DFT results

## V3In in Pm-3n
PET-OMAD-S (machine-learned potential) results
lowest zone-centre optic mode frequency (negative when imaginary): 63.32 1/cm

## Co3CdGe2 in P6/mmm, No. 191
PBEsol results
lowest zone-centre optic mode frequency (negative when imaginary): 54.57 1/cm

## Sr3GeO in Imma, No. 74
MACE-MPA-0 (machine-learned potential) results
lowest zone-centre optic mode frequency (negative when imaginary): 18.38 1/cm

## HfPb2O4 in P4_2/mbc, No. 135
PBEsol results
lowest zone-centre optic mode frequency (negative when imaginary): 23.41 1/cm
average ε_∞: 5.221
polarization-averaged long-wavelength refractive index: 2.285
Δn (n_e − n_o): 0.044

## MgHg3SeTe3 in Pmm2, No. 25
PBEsol results
lowest zone-centre optic mode frequency (negative when imaginary): 19.61 1/cm

## Ga2PSb in C2/m, No. 12
LDA results
lowest zone-centre optic mode frequency (negative when imaginary): 70.88 1/cm

## trinickel silicide (Ni3Si) in Pm-3m, No. 221
HSE03 results
lowest zone-centre optic mode frequency (negative when imaginary): 205.8 1/cm

## GaTa2C in R3m, No. 160
PET-MAD-S 1.6 (machine-learned potential) results
lowest zone-centre optic mode frequency (negative when imaginary): 90.54 1/cm

## NiNb5 in P4/mmm, No. 123
r2SCAN results
lowest zone-centre optic mode frequency (negative when imaginary): 62.88 1/cm

## SnSrK2S4 in I-42m, No. 121, -4.5% biaxial strain in the (001) plane, other dimensions held
PBEsol results
lowest zone-centre optic mode frequency (negative when imaginary): 79.87 1/cm
average ε_∞: 5.203
polarization-averaged long-wavelength refractive index: 2.281
Δn (n_e − n_o): 0.070

## Heusler Co2FeGe in Fm-3m, No. 225, +1.2% uniaxial strain along [110]
HSE06 results
lowest zone-centre optic mode frequency (negative when imaginary): 195.2 1/cm

## ZrSnCl6 in R-3, No. 148, +1.6% uniaxial strain along [0001], other dimensions held
r2SCAN results
lowest zone-centre optic mode frequency (negative when imaginary): 23.50 1/cm

## L10 CuAu, +1% uniaxial strain along [110]
HSE06 results
lowest zone-centre optic mode frequency (negative when imaginary): 132.0 1/cm

## CsMg4Sb3 in P4/mmm
PBEsol results
lowest zone-centre optic mode frequency (negative when imaginary): 40.97 1/cm

## BaSBr in Immm, No. 71
PBEsol results
lowest zone-centre optic mode frequency (negative when imaginary): 49.70 1/cm
average ε_∞: 3.694
average lattice thermal conductivity at 300 K: 2.015 W m⁻¹ K⁻¹
isotropic average of the lattice thermal conductivity tensor at 300 K in the absence of isotopic disorder: 2.021 W m⁻¹ K⁻¹
polarization-averaged long-wavelength refractive index: 1.922

## Mg6CdZnSe8 in P4/mmm
MACE-MPA-0 (machine-learned potential) results
lowest zone-centre optic mode frequency (negative when imaginary): -43.02 1/cm

## TiSc4O8 in C2/m, No. 12, +1.5% biaxial strain in the (010) plane, other dimensions held
PBEsol results
lowest zone-centre optic mode frequency (negative when imaginary): -198.4 1/cm
average ε_∞: 4.831
polarization-averaged long-wavelength refractive index: 2.198

## TiAu4Ag in C2/m
PBEsol results
lowest zone-centre optic mode frequency (negative when imaginary): 34.17 1/cm

## VTl2F6 in Fm-3m, No. 225, +1.6% uniaxial strain along [111]
r2SCAN results
remark: doubtful: the cells may be in different spin or electronic states, so their differences needn't come from the stated change
lowest zone-centre optic mode frequency (negative when imaginary): -849.9 1/cm

## WC-type niobium nitride in P-6m2, No. 187
SevenNet-l3i5 (machine-learned potential) results
lowest zone-centre optic mode frequency (negative when imaginary): 434.0 1/cm

## AlV6Ge in Pm-3, No. 200
MACE-MPA-0 (machine-learned potential) results
lowest zone-centre optic mode frequency (negative when imaginary): 80.18 1/cm

## La2AsTe in P4/mmm, No. 123
LDA results
lowest zone-centre optic mode frequency (negative when imaginary): 64.05 1/cm

## GaCuNaBO4 in I-4, No. 82
HSE06 results
lowest zone-centre optic mode frequency (negative when imaginary): 89.79 1/cm

## ZnMnF6 in R-3, on the lattice of ZnIrF6
PBEsol results
lowest zone-centre optic mode frequency (negative when imaginary): 96.42 1/cm